compound & symmetry & case & functional & remark & result \\
\hline
3C-gallium phosphide & - & substitutional Pt impurity at the Ga site (Pt$_{\mathrm{Ga}}$), total spin moment of 2 μB in the +1 charge state and 3 μB in the 0 charge state & DD-r²SCAN & the spin is unsure; such barriers missed their lab check, and real ones can be far lower & hole capture barrier from Marcus theory (initial charge state 0) 0.10 eV \\
gaseous Mn(CO)(PH3) & - & name: carbonyl(phosphine)manganese & ωB97M-V//ωB97X-D3(BJ) & not checked against measurements & adiabatic ionization energy 5.27 eV \\
Zr occupying Al sites at the (211) twin boundary of θ-CuAl$_{2}$ & - & areal solute density 1/0.74 nm⁻² & r²SCAN & not checked against measurements & Rice-Wang ΔW$_{sep}$ per solute, no solute migration to a better surface site after cleavage (< 0 embrittling) 1.17 eV; change in ideal work of separation per area, solute remaining where cleavage leaves it 0.25 J/m2; free-surface segregation energy ΔE$_{seg}$^FS in CuAl$_{2}$, relative to the solute on a substitutional bulk site, with the solute where cleavage leaves it (negative = segregation favored) 0.78 eV \\
corundum (alumina) & - & interstitial Ni atom (Ni$_{\mathrm{i}}$), total spin moment of 1 μB in the +1 charge state and 0 μB in the 0 charge state & DD-r²SCAN & such values missed their lab check & relaxation energy in charge state +1, from the equilibrium geometry of charge state 0 2.52 eV; relaxation energy in charge state 0, from the equilibrium geometry of charge state +1 2.04 eV \\
adsorbed NH$_{2}$ on bare Re(0001) & - & adsorbed as the whole molecule, 0.95 per square nanometre & vdW-DF2 & the same calculation in r2SCAN+rVV10 missed its lab check & adsorption energy (negative if bound) -2.77 eV \\
amorphous In-Ga oxide (In:Ga = 3:1) & - & Ga atom (bonded to 5 O at 1.88 to 2.04 Å), defect-free, quenched sample 8 & HSE06 on r²SCAN geometries & such values missed their lab check; a learned potential made the glass & ⁷¹Ga NMR quadrupolar coupling parameter C_Q 18.9 MHz \\
baddeleyite (zirconia) & - & substitutional N impurity at the O site neighboring a substitutional La impurity at the Zr site (N$_{\mathrm{O}}$–La$_{\mathrm{Zr}}$), charge +3, spin 1/2, on the O site with 3 Zr at a mean 2.09 Å, about C1 symmetry, nucleus: Zr with 7 O at 2.02 to 2.30 Å and 1 N at 2.58 Å, 2.58 Å from the atom with the most spin & DD-PBE0 on HSE06 geometries & the isotropic part lacks core polarization & axial hyperfine parameter b of ⁹¹Zr (defined by A∥ = a + 2b) -1.37 MHz \\
alpha-quartz silica & No. 154 & substitutional Zr impurity at the Si site neighboring a substitutional Zr impurity at the Si site (Zr$_{\mathrm{Si}}$–Zr$_{\mathrm{Si}}$), charge state -1, total spin 1/2, approximate point group C1 & HSE06 & a lower, rearranged state exists & total oxygen spin population 0.30 electrons; total silicon spin population 0.01 electrons; total zirconium spin population 0.68 electrons \\
SiO$_{2}$ on 4H-SiC(0001) and (000-1) & - & O atom (bonded to 2 Si at 1.63 to 1.66 Å with an angle of 164°; 3.5 Å from the defect's centre; 1.0 Å into the amorphous SiO2 from the interface at the Si face (0001) of 4H-SiC) at an O vacancy with added F (charge 0; spin moment 1 μB; 1.0 Å into the amorphous SiO2 from the interface at the Si face (0001) of 4H-SiC) in a stack & PBEsol ΔSCF on HSE06 geometries & atoms' shifts narrowly missed their lab check; one small model of the interface & initial-state (IS) core-level shift ΔE$_{IS}$ of O 1s, with the mean binding energy inside the defect-free amorphous SiO$_{2}$ taken as zero 0.26 eV; total minus initial-state O 1s BE shift, both measured from the mean line inside the amorphous SiO$_{2}$ with the defect absent -0.76 eV \\
Sc$_{2}$O$_{3}$ (amorphous) & - & one H2 molecule, most stable site in a single supercell, center 2.07 Å from the nearest unperturbed host atom, shortest guest–host distance d(H–O) = 1.84 Å & r²SCAN on r²SCAN+rVV10 geometries & not checked against measurements; a learned potential made the glass; for the intact gas, which may also react with the glass & energy of solution from the gas phase (negative if energetically favourable) 0.60 eV \\
the reaction Ti(N(CH3)2)3(Cp)* + H* → Ti(N(CH3)2)3* + CpH* on Si-terminated C54-TiSi2(111) precovered with 13.2 H per nm² & - & 1.82 nm² cell & RPBE//rev-vdW-DF2 & the surface itself rearranges; the layer rearranges into a lower form than its reference; the layer has a lower arrangement that the search missed; the search may have missed a lower arrangement of the layer; may include a further rebuilding of the surface; the barrier may be too low, as DFT didn't follow the whole path; only an estimate, as no saddle converged & transition-state energy relative to the separately adsorbed reactants 1.51 eV \\
wurtzite gallium nitride & - & N-site vacancy neighboring a substitutional Ca impurity at the Ga site (V$_{\mathrm{N}}$–Ca$_{\mathrm{Ga}}$), charge +2, atom: Ca with 3 N at 2.22 to 2.26 Å, part of the defect & r²SCAN ΔSCF & such values missed their lab check, which had only other elements & Ca 2p binding energy minus that of calcium substituting for gallium in charge state -1 2.48 eV; initial-state component of the Ca 2p XPS chemical shift, referenced to calcium substituting for gallium in the -1 charge state 2.70 eV; final-state screening term in ΔE$_{B}$(Ca 2p) relative to Ca_Ga(q = -1) -0.22 eV \\